Computed values

## LiCo4O8 (space group R-3m)
r2SCAN results
modulus of elasticity in shear: 36 GPa
Young's modulus E: 93 GPa